Simulation summary

PET-OMat-S (machine-learned potential) run on triclinic La4Y6Pd3Pt (P1) finished: volume = 28.5 Å^3/atom
r²SCAN run on BaSr4Zn (P4/mmm) finished: calculated VBM–CBM gap = 0.00 eV
GGA-PBEsol run on Ba2MgAu4Si3 (P-4m2), neutral N interstitial, 40-atom cell, from the pure elements finished: ΔE_f = 0.17 eV
GGA-PBEsol run on IrRh2Pt (R-3m) finished: c13 = 176.1 GPa, c33 = 566.9 GPa, c44 = 137.6 GPa, Poisson's ratio ν_H in the Hill approximation = 0.278, longitudinal sound velocity v_l (polycrystalline) = 5.507 km/s, polycrystalline transverse sound velocity = 3.053 km/s
r2SCAN+rVV10 run on tetragonal TaMo23Ir8 (I-4m2) finished: mean density of states in a window of roughly ±0.4 eV centred on E_F = 1.004 states/eV per atom
GGA-PBEsol run on trigonal Au5In2Sb2 (P-3m1), (11-20) facet, film thickness 8.2 Å (remark: doubtful: the cells may differ in a second way, such as a distortion that only some of them made, so their differences needn't come from the stated change) finished: vacuum work function = 4.36 eV
GGA-PBEsol run on LaPdIn (P-62m), (10-10) surface, 6.6 Å film finished: mean density of states in a window of roughly ±0.2 eV centred on E_F = 0.795 states/eV per atom
PET-OMat-S (machine-learned potential) run on orthorhombic InMnTiS3 (Cmcm), neutral indium-on-titanium antisite defect, 36-atom supercell, elemental reference states (remark: not the ground state) finished: ΔE_f = 3.29 eV
r2SCAN+D3(BJ) run on monoclinic Hf3Zr2Se10 (C2/m) (remark: doubtful) finished: electron band mass = 0.53 m₀
r²SCAN run on Ir2PdSn4 (R-3m), (10-11) surface, 3.6 Å film finished: mean density of states in a window of roughly ±0.2 eV centred on E_F = 0.761 states/eV per atom
HISS run on monoclinic Mn2Co8Al3In3 (Pm) finished: mean density of states in a window of roughly ±0.4 eV centred on E_F = 0.288 states/eV per atom, spin polarization near the Fermi level = -25.93 %, maximum local spin moment = 3.919 Bohr magnetons
GGA-PBEsol run on monoclinic CoAu5In4 (Cm), (010) facet, film thickness 6.6 Å (remark: doubtful) finished: mean density of states in a window of roughly ±0.2 eV centred on E_F = 0.601 states/eV per atom, spin polarization near the Fermi level = -20.83 %, maximum local spin moment = 1.318 Bohr magnetons
GGA-PBEsol run on orthorhombic PbN3Br (Pnma), carbon on the nitrogen site (site 3 of 3), 1 out of 24 finished: total spin magnetic moment of the cell = 1 Bohr magnetons, maximum local spin moment = 0.209 Bohr magnetons
HSE03 run on cubic V15Rh (Pm-3m) finished: mean density of states in a window of roughly ±0.4 eV centred on E_F = 1.217 states/eV per atom
GGA-PBEsol run on Rh2ZnPdBi8 (I4/mmm) finished: heat of formation = -0.15 eV atom⁻¹
r²SCAN run on tetragonal Co2B (I4/mcm), silver on the cobalt site, 1 out of 16 finished: substitutional energy = 2.66 eV
r²SCAN run on Sc3Ir2CoSn3 (P-62m), Nb substituting for Sc, 1 in 9 finished: substitutional energy = 1.30 eV
HSE run on hexagonal Mn2ZnC (P63/mmc), (10-10) facet, film thickness 7.3 Å finished: mean density of states in a window of roughly ±0.2 eV centred on E_F = 0.280 states/eV per atom, maximum local spin moment = 3.657 Bohr magnetons
GGA-PBEsol run on rhombohedral RhCoPt2 (R-3m), (10-10) facet, film thickness 7.8 Å finished: mean density of states in a window of roughly ±0.2 eV centred on E_F = 1.497 states/eV per atom, spin polarization near the Fermi level = -15.02 %, maximum local spin moment = 2.027 Bohr magnetons
HSE run on trigonal BaV2F6 (P-31m) (remark: not the ground state) finished: volume = 16.4 Å^3/atom
HISS run on Ti2BN (Cmcm), (001) surface, 4.5 Å film (remark: doubtful: it includes the strain energy of another functional's geometry) finished: surface energy = 3.13 J/m2
r2SCAN+SOC run on A15 Mo3Ge (Pm-3n), vanadium on the molybdenum site, 1 out of 24 finished: mean density of states in a window of roughly ±0.4 eV centred on E_F = 0.485 states/eV per atom
v2-sregTM run on Ru2Co3, thin (001)-oriented layer, t_film ≈ 13 Å, surface ∥ parent {110}_cubic, outermost Ru → Ir finished: mean density of states in a window of roughly ±0.2 eV centred on E_F = 1.322 states/eV per atom, spin polarization near the Fermi level = -30.03 %, maximum local spin moment = 1.766 Bohr magnetons
GGA-PBEsol run on monoclinic Ag3Al (C2/m) (remark: doubtful: it relaxed to a cell whose proportions differ from the given one's by over 8%) finished: mean density of states in a window of roughly ±0.2 eV centred on E_F = 0.269 states/eV per atom
r²SCAN run on triclinic MgPd3P (P-1), neutral palladium-on-phosphorus antisite defect, 30-atom supercell, elemental reference states finished: ΔE_f = 1.83 eV
GGA-PBEsol run on La3Rh2NiSn3 (P-62m), (10-10) surface, 6.5 Å film finished: vacuum work function = 2.54 eV
RS-DDH run on tetragonal PbTiO3 finished: E_onset (α = 10 μm⁻¹) = 4.826 eV, reflectivity at 589 nm = 16.83 %, RI at 589 nm = 2.391, absorption index k at 589 nm = 0.000, RI at 193 nm = 3.003, absorption index k at 193 nm = 1.549; vs measured: refractive index = 2.75 (tetragonal, at 589 nm)
r²SCAN run on tetragonal Hf2AgCu (P4mm) finished: unit-cell edge length a = 3.342 Å, c-axis lattice parameter = 6.453 Å
optPBE-vdW run on monoclinic In3AlAs2Sb2 (Cm), silicon on the antimony site (site 1 of 4), 1 out of 8 (remark: doubtful: it includes the strain energy of another functional's geometry) finished: substitutional energy = 0.96 eV
rSCAN run on monoclinic Rb2Li2Zn2Te3S (C2) finished: calculated VBM–CBM gap = 1.92 eV
HSE run on monoclinic Fr6H2BrF3 (Cm) finished: crystallographic density D_x = 5.764 g/cc, ⟨d_NN⟩ = 3.122 Å, unit-cell edge length a = 24.20 Å, b-axis lattice constant = 4.570 Å, c-axis lattice parameter = 8.070 Å, interaxial angle β in the conventional cell = 107.6 deg
HSE run on rhombohedral IrRh (R-3m), cobalt on the iridium site, 1 out of 16 (remark: doubtful) finished: total spin magnetic moment of the cell = 1.416 Bohr magnetons